crystal, case, method, remark, result
"chlorinated monoclinic HfO2(-111), with 2.3 terminal Cl and 6.9 bridging Cl per nm²", "one impact of a neutral 50 eV Ar atom, incident along the normal, on a line that passes 0.48 Å from Cl 1.1 Å above the top and 1.72 Å from Hf 0.6 Å below the top, slab at 0 K", RPBE on r2SCAN geometries, "not checked against measurements; one trajectory, not a mean", "lasting energy change (of the relaxed slab and whatever left it, at rest, over the untouched slab and the free projectile) 1.14 eV"
alpha-cristobalite SiO2 (101) (fluorine coverage: 4.9 atoms/nm²), "one impact of a neutral 50 eV Ar atom, 0° incidence, line of flight 0.67 Å from F located 0.9 Å above the top and 1.21 Å from Si located 0.6 Å under the top, surface temperature 0 K", r2SCAN+rVV10 on r2SCAN geometries, "not checked against measurements; one trajectory, not a mean", "lasting energy change (of the relaxed slab and whatever left it, at rest, over the untouched slab and the free projectile) 3.37 eV"
reorganized amorphous Si3N4 network with fluorine and NH present, "one impact of a neutral 35 eV Ar atom, impinging normally, impact parameters 1.77 Å (H, 0.7 Å above the top) and 1.30 Å (N, at the top), slab 0 K", r2SCAN+rVV10 on r2SCAN geometries, "not checked against measurements; a longer run might end differently; one trajectory, not a mean; a learned potential made the glass", "lasting energy change (of the relaxed slab and whatever left it, at rest, over the untouched slab and the free projectile) 0.67 eV"
"initially bare TiN(100), after adding 8.4 O per nm²", "one impact of a neutral 25 eV Ar atom, incident along the normal, aimed at a point 0.1 Å from the highest Ti atom, on a line that passes 0.10 Å from Ti at the top and 1.90 Å from O 0.2 Å above the top, slab at 0 K", RPBE on r2SCAN geometries, "not checked against measurements; one trajectory, not a mean", "lasting energy change (of the relaxed slab and whatever left it, at rest, over the untouched slab and the free projectile) 0.81 eV"
amorphous Al2O3 (bare surface), "one impact of a neutral 35 eV Ar atom, θ = 0°, impact point 0.1 Å from the topmost atom, O, trajectory 0.10 Å from top-level O and 1.49 Å from Al lying 0.5 Å beneath the top, T = 0 K", r2SCAN meta-GGA, "not checked against measurements; one trajectory, not a mean; a learned potential made the glass", "lasting energy change (of the relaxed slab and whatever left it, at rest, over the untouched slab and the free projectile) 1.79 eV"
freestanding 1L h-BN, "one impact of a neutral 5 eV F atom, incident along the normal, on a line that passes 0.71 Å from B at the top and 0.73 Å from N at the top, slab at 0 K", RPBE on r2SCAN geometries, "not checked against measurements; one trajectory, not a mean", "lasting energy change (of the relaxed slab holding the F and whatever left it, at rest, over the untouched slab and the free projectile) -1.55 eV"
"bare Si0.5Ge0.5(100), with buckled dimers (p(2×2))", "one impact of a neutral 15 eV Ar atom, incident along the normal, on a line that passes 0.80 Å from Ge at the top and 1.81 Å from Ge 1.5 Å below the top, slab at 0 K", r2SCAN+rVV10 on r2SCAN geometries, "not checked against measurements; one trajectory, not a mean", "lasting energy change (of the relaxed slab and whatever left it, at rest, over the untouched slab and the free projectile) 0.34 eV"
Br-terminated Si(100)-(2×1) (one Br per dimer atom), "one impact of a neutral 25 eV Xe atom, impinging normally, impact parameters 0.93 Å (Br, 2.1 Å above the top) and 0.70 Å (Si, at the top), slab 0 K", RPBE on r2SCAN geometries, "not checked against measurements; one trajectory, not a mean", "lasting energy change (of the relaxed slab and whatever left it, at rest, over the untouched slab and the free projectile) 3.65 eV"